{"formula": "BePr2Sb4", "sg": "P-4m2", "xc": "r²SCAN", "crystallographic density D_x [g cm⁻³]": 6.89, "E_hull (compound itself excluded from the hull) [meV/atom]": 6, "electronic DOS g(E_F) [per eV per atom]": 0.33}
{"formula": "Sn2InI5", "sg": "I4/mcm", "xc": "r²SCAN", "crystallographic density D_x [g cm⁻³]": 5.27, "E_hull (compound itself excluded from the hull) [meV/atom]": 31, "E_coh per atom [eV per atom]": 2.41}
{"formula": "Pd4S", "sg": "P-421c", "xc": "r2SCAN+rVV10", "compression modulus [GPa]": 169}
{"formula": "Tl3NaSe4", "sg": "P4/mcc", "case": "(310) slab", "xc": "r2SCAN+rVV10", "surface energy γ [J m⁻²]": 0.4}
{"formula": "Ti2Zr3Si3", "sg": "P63/mcm", "xc": "r²SCAN", "net magnetization [μ_B/atom]": 0.0}
{"formula": "RbCdGeAs2", "sg": "P-1", "xc": "r²SCAN", "compression modulus [GPa]": 26}
{"formula": "Ta3YN6", "sg": "P21/m", "xc": "GGA-PBEsol", "compression modulus [GPa]": 257}
{"formula": "Au", "sg": "Fm-3m", "case": "no spin", "xc": "r²SCAN", "ΔH_f [eV per atom]": 0.0}
{"formula": "Bi3AcS6", "sg": "P21/m", "xc": "HSE", "computed band gap [eV]": 1.9}
{"formula": "Sc5MgIn3", "sg": "P63/mcm", "xc": "r²SCAN", "volume per atom [Å³/atom]": 23}
{"formula": "BiPd2Rh", "sg": "Pmma", "xc": "r2SCAN+rVV10", "volume per atom [Å³/atom]": 16}
{"formula": "Ti3SiC", "sg": "Pm-3m", "xc": "r²SCAN", "ΔH_f [eV per atom]": -0.6}